monoclinic Zn8Ag2AuCu3 in Pm by WC → theoretical E_g 0.00 eV
Zr2GaN in R-3m by HSEsol → theoretical E_g 0.00 eV
monoclinic SnTiHfSe6 in Cm by GAM → theoretical E_g 0.24 eV
monoclinic Ni2Co3Ru2 in Cm by HSE06 hybrid DFT → theoretical E_g 0.00 eV
trigonal WNb2ZrN4(11-20) surface in P3m1, 7.4-Å-thick slab by HSE06 hybrid DFT → theoretical E_g 0.00 eV
orthorhombic InZnZr2(110) surface in Pmmm, 9.9-Å-thick slab by DFT-LDA → theoretical E_g 0.00 eV
trigonal BeSrAsH in P3m1 by HSE06 hybrid DFT → theoretical E_g 2.17 eV
orthorhombic SnSi3C2Ge2(110) surface in Fmm2, 4.9-Å-thick slab by DFT (PBEsol) → theoretical E_g 0.70 eV
Rh2Al3 in P-3m1 by DFT (PBEsol) → theoretical E_g 0.00 eV
RhPt3 in R-3m, (11-20) surface, 6.9 Å film by DFT (PBEsol) → theoretical E_g 0.00 eV
triclinic SnGeSe2S2 in P1 by rev-vdW-DF2 → theoretical E_g 1.22 eV
TiTaMo4 in Cmmm, (010) surface, 9.5 Å film by HSE06 hybrid DFT → theoretical E_g 0.00 eV
tetragonal hafnium diantimonide(101) surface in I4/mcm, 4.5-Å-thick slab by HSE06 hybrid DFT → theoretical E_g 0.00 eV
Hf2Rh6C in Fm-3m, (111) surface, 18.3 Å film by vdW-DF3-opt1 → theoretical E_g 0.00 eV
triclinic AlInSe2(010) surface in P-1, 15.1-Å-thick slab by HSE06 hybrid DFT → theoretical E_g 1.40 eV
tetragonal MoW4Nb3(110) surface in P4mm, 9.0-Å-thick slab by HSE06 hybrid DFT → theoretical E_g 0.00 eV
tetragonal In2ScYN4 in I-4m2 by HSE06 hybrid DFT → theoretical E_g 2.11 eV
trigonal CoBaO2 in P3121 by HSE06 hybrid DFT → theoretical E_g 2.16 eV
orthorhombic NbSi2C3(100) surface in Imm2, 9.4-Å-thick slab by HSEsol → theoretical E_g 0.00 eV
tetragonal Na4OI2(100) surface in I4/mmm, 4.6-Å-thick slab by MS-PBEl → theoretical E_g 2.56 eV
rhombohedral SnCu2Cl6 in R3, 2D sheet, 4L by rVV10 → theoretical E_g 0.27 eV
monoclinic Ga4Ag2Sc3(001) surface in C2/m, 7.3-Å-thick slab by r2SCAN+rVV10 → theoretical E_g 0.00 eV
Hg2InSe in C2/m, (110) surface, 3.9 Å film by HSE06 hybrid DFT → theoretical E_g 1.15 eV
orthorhombic Rh5Nb in Cmmm by DFT-LDA → theoretical E_g 0.00 eV